At the r2SCAN meta-GGA level, NbVO4 (Cmmm) (+1.5% uniaxial strain along [001]) shows a cell parameter a of 6.519 Å, a b of 6.617 Å, a lattice constant c of 3.064 Å, a ρ_calc of 5.223 g/cm3, a mean nearest-neighbor separation of 1.985 Å and a min. Nb–1NN distance of 1.963 Å. As measured, HfO2 (phase not stated) has a band gap of 5.6 eV. At the HSE06@PBE level, HfO2 (P42/nmc) shows a calculated band gap of 6.4 eV. Experimentally, unstrained TiO2 (anatase, I41/amd) has a hole mass of 0.8 m_e. According to GFN1-xTB (tight binding), TiO2 (P3221) (+0.8% biaxial strain in the (0001) plane) (remark: doubtful) has a reciprocal of the direction-averaged inverse hole effective mass of 2.612 mₑ. When unstrained SiO2 (quartz, P3121) is measured, the band gap is 9.0 eV (approximate). At the HSE06@PBE level, alpha-quartz SiO2 (P3121) (+1.2% biaxial strain in the (0001) plane) shows a calculated band gap of 7.6 eV. According to GFN1-xTB (tight binding), Al3P2As (Cm) has a bulk modulus B_0 of 69 GPa. According to r2SCAN meta-GGA, monoclinic Li2CoTiO4 (P2/m, #10) has a total magnetic moment per atom of 0.4 μB per atom. According to DFT (PBEsol), orthorhombic ZrHf3O8 (C222, #21) has a calculated minimum vertical band gap of 4.240 eV. At the MACE-MPA-0 (machine-learned potential) level, trigonal In3GaSb2As2 (P3m1, #156) shows a lowest optical phonon frequency at Γ (imaginary shown as negative) of 31.18 cm^-1.